Simulation summary

With r²SCAN, we obtain for K2Li2SiSe4 (space group C222) a slope of wavenumber versus pressure for the highest mode at the Brillouin zone centre of 12.36 cm⁻¹ per GPa, a mode Grüneisen parameter of the highest-frequency zone-center phonon of 0.57, a pressure coefficient of the highest-frequency Raman mode of 12.36 cm⁻¹ per GPa, a minimum Grüneisen parameter of zone-center modes above 50 cm⁻¹ of 0.20 and a B (hydrostatic compression) of 21 GPa.
Calculations on orthorhombic ScCuBe4 (space group #65) with PBEsol yield an electrical resistivity of a square nanowire 8 nm wide at 300 K of 17.3 uOhm cm.
With r²SCAN+rVV10, we obtain for orthorhombic Ge2S3 (space group #63) a density ρ of 3.18 g/cm3, a decomposition energy ΔE_d (compound minus competing phases) of 33 meV per atom and an atomization energy per atom of 3.80 eV atom⁻¹.
With PBEsol, we obtain for orthorhombic LaIrC2 (space group #38) a bulk resistivity at room temperature of 64 uOhm cm.